[PBEsol] α-cristobalite SiO2(101) with 4.9 single silanols per nm², band of the O-H stretch of weakly hydrogen-bonded OH bonded to Ga and Si (one mode per cell) at the reacting site before the step Ga-O-H* + HfCl4 → Ga-O-HfCl3* + HCl (earlier: GaMe3 binds at O-H and loses Me as CH4, then H2O replaces the grafted group's Me with OH, releasing CH4 (twice)), 1.6 nm² cell (remark: not checked against measurements; another conformer than in r2SCAN+rVV10): integrated IR absorption intensity per cell, polarised along the surface normal = 9.2 km/mol